- Ca3GaSb3 (Cmce): r2SCAN+rVV10 average atomic basin volume of calcium from Bader analysis 15.5 Å³, average atomic basin volume of gallium from Bader analysis 18.4 Å³, average atomic basin volume of antimony from Bader analysis 48.1 Å³
- PtVSi (Pnma): r2SCAN average atomic basin volume of vanadium from Bader analysis 10.7 Å³, average atomic basin volume of platinum from Bader analysis 21.1 Å³, average atomic basin volume of silicon from Bader analysis 11.4 Å³
- PtNiSrSi₂ (I-4m2): r2SCAN average atomic basin volume of strontium from Bader analysis 16.8 Å³, average atomic basin volume of nickel from Bader analysis 14.6 Å³, average atomic basin volume of platinum from Bader analysis 24.0 Å³, average atomic basin volume of silicon from Bader analysis 16.2 Å³
- Ge₃TeSe₂ (Cmc2₁): r2SCAN+rVV10 average atomic basin volume of germanium from Bader analysis 25.4 Å³, average atomic basin volume of tellurium from Bader analysis 39.6 Å³, average atomic basin volume of selenium from Bader analysis 33.1 Å³
- Ni₆Nb₅Ta₂ (R-3m): r2SCAN average atomic basin volume of tantalum from Bader analysis 15.9 Å³, average atomic basin volume of niobium from Bader analysis 14.9 Å³, average atomic basin volume of nickel from Bader analysis 13.2 Å³
- Ga₆La₂Ca (P6/mmm): r2SCAN average atomic basin volume of calcium from Bader analysis 15.3 Å³, average atomic basin volume of lanthanum from Bader analysis 24.3 Å³, average atomic basin volume of gallium from Bader analysis 24.8 Å³
- Pd₄Zr₃Ge₄ (Immm): r2SCAN average atomic basin volume of zirconium from Bader analysis 14.9 Å³, average atomic basin volume of palladium from Bader analysis 17.9 Å³, average atomic basin volume of germanium from Bader analysis 17.8 Å³
- Pd₇Mg₃P₂ (Cmmm): r2SCAN average atomic basin volume of magnesium from Bader analysis 6.4 Å³, average atomic basin volume of palladium from Bader analysis 20.5 Å³, average atomic basin volume of phosphorus from Bader analysis 16.5 Å³
- BiCu₂Pd₅ (I4/mmm): r2SCAN average atomic basin volume of palladium from Bader analysis 16.1 Å³, average atomic basin volume of copper from Bader analysis 11.1 Å³, average atomic basin volume of bismuth from Bader analysis 18.5 Å³
- AuCu₂Y₂ (P4/mbm): r2SCAN average atomic basin volume of yttrium from Bader analysis 15.6 Å³, average atomic basin volume of copper from Bader analysis 19.4 Å³, average atomic basin volume of gold from Bader analysis 29.3 Å³
- CuPd₆Te (C2/m): r2SCAN average atomic basin volume of palladium from Bader analysis 15.5 Å³, average atomic basin volume of copper from Bader analysis 11.7 Å³, average atomic basin volume of tellurium from Bader analysis 18.2 Å³
- CsGeVF₆ (P1): r2SCAN+U average atomic basin volume of cesium from Bader analysis 36.5 Å³, average atomic basin volume of germanium from Bader analysis 19.8 Å³, average atomic basin volume of vanadium from Bader analysis 8.2 Å³, average atomic basin volume of fluorine from Bader analysis 16.1 Å³
- Nd(NO₃)(SO₄)·3H₂O (P2₁/m): r2SCAN+rVV10 average atomic basin volume of nitrogen from Bader analysis 5.6 Å³, average atomic basin volume of hydrogen from Bader analysis 1.8 Å³, average atomic basin volume of neodymium from Bader analysis 15.5 Å³, average atomic basin volume of sulfur from Bader analysis 3.5 Å³, average atomic basin volume of oxygen from Bader analysis 15.3 Å³
- TiIn₂Cl₅ (Cm): r2SCAN+U+rVV10 average atomic basin volume of indium from Bader analysis 32.3 Å³, average atomic basin volume of titanium from Bader analysis 10.7 Å³, average atomic basin volume of chlorine from Bader analysis 31.6 Å³
- NpCdPb₂O₆ (P2₁/c): r2SCAN+U average atomic basin volume of lead from Bader analysis 21.3 Å³, average atomic basin volume of cadmium from Bader analysis 14.4 Å³, average atomic basin volume of neptunium from Bader analysis 13.8 Å³, average atomic basin volume of oxygen from Bader analysis 13.7 Å³
- Y₄SiSe₃ (Cmmm): r2SCAN average atomic basin volume of yttrium from Bader analysis 16.1 Å³, average atomic basin volume of silicon from Bader analysis 33.7 Å³, average atomic basin volume of selenium from Bader analysis 32.4 Å³
- C₂₆H₂₈O₂S₄ (P-1): r2SCAN+rVV10 average atomic basin volume of carbon from Bader analysis 9.4 Å³, average atomic basin volume of hydrogen from Bader analysis 6.5 Å³, average atomic basin volume of oxygen from Bader analysis 18.6 Å³, average atomic basin volume of sulfur from Bader analysis 23.5 Å³
- Ga₂Ta₅Ge (I4/mcm): r2SCAN average atomic basin volume of tantalum from Bader analysis 16.4 Å³, average atomic basin volume of gallium from Bader analysis 16.9 Å³, average atomic basin volume of germanium from Bader analysis 16.9 Å³
- Tl₂F₃ (C2/m): r2SCAN average atomic basin volume of thallium from Bader analysis 25.3 Å³, average atomic basin volume of fluorine from Bader analysis 15.9 Å³
- Mn₂VNb (P4/mmm): r2SCAN average atomic basin volume of niobium from Bader analysis 15.8 Å³, average atomic basin volume of vanadium from Bader analysis 12.1 Å³, average atomic basin volume of manganese from Bader analysis 14.9 Å³
- PdAg5 (Immm): r2SCAN average atomic basin volume of palladium from Bader analysis 18.2 Å³, average atomic basin volume of silver from Bader analysis 17.0 Å³
- Ru₆MnTi₅ (Immm): r2SCAN average atomic basin volume of titanium from Bader analysis 9.1 Å³, average atomic basin volume of manganese from Bader analysis 11.0 Å³, average atomic basin volume of ruthenium from Bader analysis 19.2 Å³
- AgCu₆ (Immm): r2SCAN average atomic basin volume of copper from Bader analysis 11.7 Å³, average atomic basin volume of silver from Bader analysis 15.9 Å³
- cubic double perovskite TaBiBa₂O₆: r2SCAN average atomic basin volume of barium from Bader analysis 24.0 Å³, average atomic basin volume of bismuth from Bader analysis 16.3 Å³, average atomic basin volume of tantalum from Bader analysis 8.8 Å³, average atomic basin volume of oxygen from Bader analysis 14.4 Å³
- NpMn₂Na₃Se₆ (C2/m): r2SCAN average atomic basin volume of sodium from Bader analysis 9.6 Å³, average atomic basin volume of manganese from Bader analysis 12.3 Å³, average atomic basin volume of neptunium from Bader analysis 20.0 Å³, average atomic basin volume of selenium from Bader analysis 34.5 Å³
- MnCu₄Cl₆F (F-43m): r2SCAN+U average atomic basin volume of copper from Bader analysis 14.2 Å³, average atomic basin volume of manganese from Bader analysis 11.0 Å³, average atomic basin volume of chlorine from Bader analysis 27.7 Å³, average atomic basin volume of fluorine from Bader analysis 13.4 Å³
- Sr₂C₂At (C2/c): r2SCAN+rVV10 average atomic basin volume of strontium from Bader analysis 20.2 Å³, average atomic basin volume of carbon from Bader analysis 19.6 Å³, average atomic basin volume of astatine from Bader analysis 52.6 Å³
- In₃Cu₂NiZr₂Sc (Amm2): r2SCAN average atomic basin volume of scandium from Bader analysis 11.8 Å³, average atomic basin volume of zirconium from Bader analysis 15.9 Å³, average atomic basin volume of nickel from Bader analysis 16.0 Å³, average atomic basin volume of copper from Bader analysis 19.5 Å³, average atomic basin volume of indium from Bader analysis 21.5 Å³
- palladium ditelluride (PdTe₂) (Cmc2₁): r2SCAN+rVV10 average atomic basin volume of palladium from Bader analysis 17.9 Å³, average atomic basin volume of tellurium from Bader analysis 29.5 Å³
- Tl2CdTiO4 (Pmn21): r2SCAN+rVV10 average atomic basin volume of thallium from Bader analysis 30.3 Å³, average atomic basin volume of cadmium from Bader analysis 17.4 Å³, average atomic basin volume of titanium from Bader analysis 8.4 Å³, average atomic basin volume of oxygen from Bader analysis 15.6 Å³
- NH₄AgCl₃ (P-4m2): r2SCAN average atomic basin volume of silver from Bader analysis 15.5 Å³, average atomic basin volume of nitrogen from Bader analysis 15.8 Å³, average atomic basin volume of hydrogen from Bader analysis 3.2 Å³, average atomic basin volume of chlorine from Bader analysis 28.8 Å³
- PtLi₈O₆ (R-3): r2SCAN average atomic basin volume of lithium from Bader analysis 2.8 Å³, average atomic basin volume of platinum from Bader analysis 12.8 Å³, average atomic basin volume of oxygen from Bader analysis 15.0 Å³